DFT results

* CaLaSe₂(001) [I4₁/amd, No. 141], 11.9 Å thick film: r2SCAN (remark: doubtful: the k-mesh, or the interpolation on it, may be too coarse) density of states within about 0.2 eV of the Fermi level 0.353 states/eV per atom
* ZrRhAs(010) [Pnma, No. 62], 7.8 Å thick film: rVV10 density of states within about 0.2 eV of the Fermi level 0.597 states/eV per atom
* Nb₃Si₂ [P4/mbm, No. 127]: HSE06 density of states within about 0.2 eV of the Fermi level 0.487 states/eV per atom
* RhSn₄(110) [I4₁/acd, No. 142], 8.9 Å thick film: r2SCAN density of states within about 0.2 eV of the Fermi level 0.361 states/eV per atom
* YbZnPb [P63mc], (10-10) surface, 12.2 Å film: PBEsol (remark: doubtful) density of states within about 0.2 eV of the Fermi level 2.650 states/eV per atom
* HgTlF₆ [P-1, No. 2]: rev-vdW-DF2 (remark: doubtful: the average over energy may be far from the value at the Fermi level itself, and can even change the other way) density of states within about 0.2 eV of the Fermi level 0.620 states/eV per atom
* TiNbSi4 [F222], (110) surface, 4.1 Å film: PBEsol (remark: doubtful) density of states within about 0.2 eV of the Fermi level 0.749 states/eV per atom
* Ru₂NiAl₂(110) [I4mm, No. 107], 8.3 Å thick film: HSE06 density of states within about 0.2 eV of the Fermi level 0.446 states/eV per atom
* PtCu₄ [I4/mmm, No. 139]: SG4 density of states within about 0.2 eV of the Fermi level 0.334 states/eV per atom
* Sr₂Ni₄GeSi [P-3m1, No. 164]: GAM density of states within about 0.2 eV of the Fermi level 0.682 states/eV per atom
* ordered In₀.₇₅Al₀.₂₅P(11-20) [R-3m, No. 166], 9.5 Å thick film: HSE06 density of states within about 0.2 eV of the Fermi level 0.162 states/eV per atom
* ScAuZnAl, thin (110)-oriented layer, approximately 9 Å thick, with Hg on the outermost Zn sites: r2SCAN density of states within about 0.2 eV of the Fermi level 0.361 states/eV per atom
* MgSc₃Pd₂, thin (110)-oriented layer, approximately 12 Å thick, with Li on the outermost Mg sites: GAM density of states within about 0.2 eV of the Fermi level 1.080 states/eV per atom
* YZn₂Ga₂(100) [I4/mmm, No. 139], 8.1 Å thick film: HSE06 density of states within about 0.2 eV of the Fermi level 0.309 states/eV per atom
* MgLa2Ga2, (100) film, about 8 Å thick (on the ordered crystal's own axes), with Al for the outermost Ga: vdW-DF-cx density of states within about 0.2 eV of the Fermi level 1.296 states/eV per atom
* KSmS₂(11-20) [R-3m, No. 166], 6.2 Å thick film: PBEsol density of states within about 0.2 eV of the Fermi level 2.152 states/eV per atom, spin polarisation near the Fermi level 99.99 %, largest spin moment on one atom 5.315 μB
* Mg₄Rh₂PtAu(10-10) [R-3m, No. 166], 6.4 Å thick film: PBEsol density of states within about 0.2 eV of the Fermi level 0.418 states/eV per atom
* Sc2IrAl [P4/mmm], (110) surface, 7.0 Å film: r²SCAN+rVV10 density of states within about 0.2 eV of the Fermi level 0.649 states/eV per atom
* Ta₃Mo, thin (100)-oriented layer, ~9 Å slab cut parallel to the {110} planes of the cubic parent structure: r2SCAN density of states within about 0.2 eV of the Fermi level 0.938 states/eV per atom
* LaFeSi₂ [R-3m, No. 166]: v2-sregTM density of states within about 0.2 eV of the Fermi level 0.800 states/eV per atom, mean Fermi velocity 3.282 10⁵ m/s
* NiCu [I4₁/amd, No. 141]: PBEsol density of states within about 0.2 eV of the Fermi level 1.452 states/eV per atom, mean Fermi velocity 1.569 10⁵ m/s
* Zr₃Ir₂AuAl₃(10-10) [P-62m, No. 189], 18.9 Å thick film: PBEsol density of states within about 0.2 eV of the Fermi level 0.489 states/eV per atom
* GdCuGe(11-20) [P6₃/mmc, No. 194], 8.4 Å thick film: r2SCAN density of states within about 0.2 eV of the Fermi level 0.329 states/eV per atom, spin polarisation near the Fermi level 40.90 %, largest spin moment on one atom 7.112 μB
* YPtZnAl₂(100) [I4mm, No. 107], 6.1 Å thick film: HSE06 (remark: doubtful) density of states within about 0.2 eV of the Fermi level 0.548 states/eV per atom
* Sr₄S₃(10-11) [R-3m, No. 166], 10.9 Å thick film: PBEsol density of states within about 0.2 eV of the Fermi level 0.368 states/eV per atom
* BaNiGa₂ [R-3m, No. 166]: r²SCAN+SOC density of states within about 0.2 eV of the Fermi level 0.727 states/eV per atom, mean Fermi velocity 4.453 10⁵ m/s
* Zr₂Ni₄GaSb [P-3m1, No. 164]: r2SCAN density of states within about 0.2 eV of the Fermi level 0.506 states/eV per atom
* PdAg₃(100) [Pmmn, No. 59], 7.0 Å thick film: PBEsol (remark: doubtful) density of states within about 0.2 eV of the Fermi level 0.313 states/eV per atom
* MgYAu₂(110) [P4/mmm, No. 123], 7.2 Å thick film: MS0 density of states within about 0.2 eV of the Fermi level 0.550 states/eV per atom
* Hf₃ZrC₂N₂(010) [C2/m, No. 12], 4.9 Å thick film: HSE06 density of states within about 0.2 eV of the Fermi level 0.228 states/eV per atom
* Ba₃Au(11-20) [R-3m, No. 166], 6.9 Å thick film: LDA density of states within about 0.2 eV of the Fermi level 0.759 states/eV per atom
* Ag5Sn [Cmmm]: WC density of states within about 0.2 eV of the Fermi level 0.288 states/eV per atom